compound; symmetry; case; method; remark; result
ordered Hf0.5Ti0.5NCl; P2_1/m; 2D form, 1L; PET-MAD-S 1.6+D3(BJ) (machine-learned potential); -; cleavage energy 0.25 J/m²
ordered Sn0.5Si2.5N4; Pm; O_N (site 4 of 8), 6.25% O-doped; r2SCAN; -; "net spin moment of the cell 0.999 μB; largest spin moment on one atom 0.271 μB"
ZnV3Zr2; R-3m; -; LDA; -; density of states within about 0.4 eV of the Fermi level 1.474 states/eV per atom
trigonal Te; P3221; neutral H interstitial, 27-atom cell, from the pure elements; revPBE+D3(BJ); doubtful: it includes the strain energy of another functional's geometry; formation energy 1.11 eV
anti-NiAs-type NbN; -; (10-10) facet, t_film = 10.1 Å; LDA; -; density of states within about 0.2 eV of the Fermi level 0.403 states/eV per atom
Cu2Sb; -; (001)-oriented film, thickness of about 12 Å, with substitution of the outermost Sb by As; PBEsol; -; density of states within about 0.2 eV of the Fermi level 0.449 states/eV per atom
NaCl-type ScAs; -; neutral Cu_i, 32-atom simulation cell; r2SCAN; -; density of states within about 0.4 eV of the Fermi level 0.153 states/eV per atom
InAlMgS4; Imma; -; PBE; -; bulk modulus 71 GPa
CaCN2; R-3m; (11-20) facet, t_film = 5.6 Å; HSE06@PBE; -; ionization potential 4.92 eV
ordered Ga0.4In0.6As; R3m; (11-20) facet, t_film = 8.4 Å; HSE06+D4; -; calculated band gap 1.62 eV
ordered AlP0.8As0.2; R3m; S_P (site 1 of 4), substituted fraction x = 1/12; revPBE; doubtful; "net spin moment of the cell 0.002 μB; largest spin moment on one atom 0.000 μB"
Ga3Co2ZnHf3; P-6; -; PET-OMat-S (machine-learned potential); -; bulk modulus 135 GPa
ordered BiSbSe1.5Te1.5; Cm; (010) facet, t_film = 4.2 Å; PET-OMAD-S+D3(BJ) (machine-learned potential); -; surface energy 0.56 J/m²
Si2CGe; P-4m2; -; LDA; -; density of states within about 0.4 eV of the Fermi level 0.118 states/eV per atom
SnTiS2Se2; P2/m; 2D form, 1L; LDA; -; work function 5.96 eV
ordered BeGe0.5Si0.5As2; I-4; neutral V_Si, 40-atom host supercell, chemical potentials taken from the elemental phases; PBE+D3(BJ); -; formation energy 3.54 eV
Hg2AsI; R3m; -; LDA; -; "lattice constant a 4.437 Å; lattice constant c 22.33 Å"
In4Ga4As4Bi3Sb; R3m; -; LDA; -; volume 28.7 Å³ per atom
BiSbSeTe2; C2/m; -; MACE-MPA-0+D3(BJ) (machine-learned potential); -; volume 31.1 Å³ per atom
Mg2TiSiO6; R3; neutral Ti vacancy, 40-atom cell, from the pure elements; r2SCAN; -; formation energy 15.03 eV
CuSnO2; P4mm; 2D form, layer count 3; rVV10; -; "mean distance to the nearest neighbour 2.042 Å; height between the outermost atoms 10.34 Å"
TeO2; P43212; (100) surface, 9.6 Å film; PBEsol; -; "mean distance to the nearest neighbour 1.898 Å; distance between the film's outermost nuclei 9.098 Å; shortest distance between two atoms 1.852 Å"
trigonal BaSi2; P-3m1; neutral Ba interstitial, 54-atom cell, Si-rich; r2SCAN; -; formation energy 5.44 eV
LiAlO2; P41212; (001) surface, 7.8 Å film; revTPSS; -; electron affinity 2.34 eV